Crystal; Symmetry; Case; Method; Remark; Result
RhTeBr; -; O(Br) defect in a sheet, on 1 of 12 sublattice sites; r2SCAN meta-GGA; -; electron affinity 4.90 eV
SiS; #36; 2D form, 2-layer; MS-B86bl; -; ionization energy 4.97 eV
RuSn2; I4/mcm; Au substituting for Sn, 1 in 16; optB88-vdW; -; density of states within about 0.4 eV of the Fermi level 0.653 states/eV per atom
2Ha-TaSe2; -; Ca(Ta) defect, on 1 of 8 sublattice sites; TASK; -; density of states within about 0.4 eV of the Fermi level 0.475 states/eV per atom
Ni4Cu; #87; (110) facet, thickness t = 3.9 Å; HSE06 hybrid DFT; doubtful: the cells may be in different spin or electronic states, so their differences needn't come from the stated change; net moment 0.78 μB/atom
CsNaPtAs2; #15; V(Na)× defect, 30 atoms per supercell; r2SCAN meta-GGA; -; "mean outward shift of the defect site's first shell of neighbours 0.009 Å; largest shift of a host atom 0.250 Å"
NiCu; #166; (10-11) facet, thickness t = 4.3 Å; r2SCAN meta-GGA; -; work function 4.65 eV
GaAl2BN4; #82; (100) facet, thickness t = 4.2 Å; mTASK; -; ionization energy 5.11 eV
Ba3CaRu2O9; #164; Cu(Ru) defect, doped with 25% copper; GGA-PBEsol; doubtful: two programs disagree under PBEsol; "density of states within about 0.4 eV of the Fermi level 0.396 states/eV per atom; net spin moment of the cell 3.438 μB; largest spin moment on one atom 1.059 μB"
MgSc3Ru2; P4/mmm; (110) surface, 9.1 Å film; r2SCAN+D3(BJ)-ATM; doubtful; density of states within about 0.2 eV of the Fermi level 0.800 states/eV per atom
Sc3As2Te; I4/mmm; -; HSE06 hybrid DFT; -; density of states within about 0.4 eV of the Fermi level 0.285 states/eV per atom
Bi2SeO6; #68; (110) facet, thickness t = 10.7 Å; GGA-PBEsol; -; electron affinity 4.01 eV